Simulation summary

r2SCAN meta-GGA gives Ra<sub>3</sub>Re<sub>2</sub>O<sub>9</sub> [#166] a distance between the nearest rhenium and oxygen atoms of 1.83 Å and a distance between the nearest radium and oxygen atoms of 2.82 Å.
r2SCAN+U predicts that K<sub>4</sub>AcPu<sub>3</sub>O<sub>12</sub> [#12] has a distance between the nearest plutonium and oxygen atoms of 1.94 Å, a distance between the nearest actinium and oxygen atoms of 2.41 Å and a distance between the nearest potassium and oxygen atoms of 2.86 Å.
r2SCAN meta-GGA predicts that Ca<sub>8</sub>GaSn<sub>2</sub> [#12] has a distance between the nearest calcium and gallium atoms of 3.10 Å and a distance between the nearest calcium and tin atoms of 3.19 Å.
r2SCAN+U+rVV10 predicts that MnF<sub>5</sub> [#57] has a distance between the nearest manganese and fluorine atoms of 1.70 Å.
r2SCAN meta-GGA predicts that ZnSiF6 [P-31c] has a distance between the nearest silicon and fluorine atoms of 1.69 Å and a distance between the nearest zinc and fluorine atoms of 2.03 Å.
r2SCAN+rVV10 predicts that Fr<sub>4</sub>AuBr<sub>3</sub> [#65] has a distance between the nearest francium and gold atoms of 3.64 Å and a distance between the nearest francium and bromine atoms of 3.67 Å.
r2SCAN meta-GGA gives NbWIr6 [P4/mmm] a shortest Ir–Ir distance of 2.71 Å, a distance between the nearest tungsten and iridium atoms of 2.73 Å and a distance between the nearest niobium and iridium atoms of 2.75 Å.
r2SCAN meta-GGA predicts that Sc<sub>4</sub>GeSiC [#63] has a distance between the nearest scandium and carbon atoms of 2.16 Å, a distance between the nearest scandium and germanium atoms of 2.78 Å and a distance between the nearest scandium and silicon atoms of 2.79 Å.
r2SCAN meta-GGA gives Y5Si2B8 [P4/mbm] a shortest B–B distance of 1.76 Å, a shortest Si–Si distance of 2.35 Å and a distance between the nearest yttrium and boron atoms of 2.64 Å.
r2SCAN meta-GGA predicts that Zr<sub>2</sub>Ir<sub>5</sub>Al [#55] has a distance between the nearest iridium and aluminum atoms of 2.61 Å and a distance between the nearest zirconium and iridium atoms of 2.74 Å.
r2SCAN meta-GGA predicts that Ni<sub>3</sub>IrGe<sub>4</sub> [#6] has a distance between the nearest nickel and germanium atoms of 2.32 Å and a distance between the nearest iridium and germanium atoms of 2.40 Å.
r2SCAN+rVV10 predicts that CsMnUS<sub>3</sub> [#63] has a distance between the nearest manganese and sulfur atoms of 2.35 Å, a distance between the nearest uranium and sulfur atoms of 2.77 Å and a distance between the nearest cesium and sulfur atoms of 3.50 Å.
r2SCAN meta-GGA gives CaBiO<sub>2</sub>At [#107] a distance between the nearest bismuth and oxygen atoms of 2.25 Å, a distance between the nearest calcium and oxygen atoms of 2.31 Å and a distance between the nearest calcium and astatine atoms of 3.57 Å.
r2SCAN+rVV10 gives RbTl2VSe4 [I-42m] a distance between the nearest vanadium and selenium atoms of 2.28 Å, a distance between the nearest thallium and selenium atoms of 3.11 Å and a distance between the nearest rubidium and selenium atoms of 3.40 Å.
r2SCAN+U gives CuCo2O4 [I41/amd] a distance between the nearest cobalt and oxygen atoms of 1.91 Å and a distance between the nearest copper and oxygen atoms of 1.94 Å.
r2SCAN meta-GGA predicts that HfIr<sub>5</sub>Al<sub>4</sub> [#123] has a distance between the nearest iridium and aluminum atoms of 2.57 Å and a distance between the nearest hafnium and iridium atoms of 2.85 Å.
r2SCAN meta-GGA gives MgTi<sub>3</sub>Zn<sub>4</sub> [#47] a distance between the nearest titanium and zinc atoms of 2.71 Å and a distance between the nearest magnesium and zinc atoms of 2.73 Å.
r2SCAN+rVV10 gives (O<sub>2</sub>)ZrF<sub>5</sub> [#65] a shortest O–O distance of 1.14 Å and a distance between the nearest zirconium and fluorine atoms of 2.06 Å.
r2SCAN meta-GGA predicts that Cs<sub>2</sub>MgF<sub>4</sub> [#139] has a distance between the nearest magnesium and fluorine atoms of 1.97 Å and a distance between the nearest cesium and fluorine atoms of 2.97 Å.
r2SCAN+rVV10 gives C<sub>10</sub>H<sub>12</sub>N<sub>2</sub>O<sub>3</sub>S [#2] a distance between the nearest carbon and sulfur atoms of 1.74 Å.
r2SCAN meta-GGA gives ScZr<sub>2</sub>Cu [#71] a distance between the nearest zirconium and copper atoms of 2.75 Å and a distance between the nearest scandium and copper atoms of 2.91 Å.
r2SCAN+U predicts that LaMnO3 [R-3c] has a distance between the nearest manganese and oxygen atoms of 2.00 Å and a distance between the nearest lanthanum and oxygen atoms of 2.43 Å.
r2SCAN meta-GGA predicts that Co3Pt [I4/mmm] has a shortest Co–Co distance of 2.57 Å and a distance between the nearest cobalt and platinum atoms of 2.57 Å.
r2SCAN meta-GGA predicts that Co<sub>2</sub>Ni<sub>4</sub>Pd<sub>3</sub> [#12] has a shortest Ni–Ni distance of 2.45 Å, a distance between the nearest cobalt and nickel atoms of 2.47 Å, a distance between the nearest cobalt and palladium atoms of 2.51 Å and a shortest Pd–Pd distance of 2.59 Å.